Simulation summary

Compound & Space group & Case & Functional & Hole mass (harmonic mean over directions) [m_e] \\
\hline
GaGeO3 & P-31m, #162 & - & HSE06 hybrid DFT & 0.802 \\
ordered Cd0.75Zn0.25Te & Pmc21, #26 & - & r2SCAN meta-GGA & 0.271 \\
RhClI2 & C2/m, #12 & two-dimensional (2D) nanosheet, 1 layer & rVV10 & 3.439 \\
Rb2CdSn & Cmcm, #63 & - & r2SCAN meta-GGA & 0.950 \\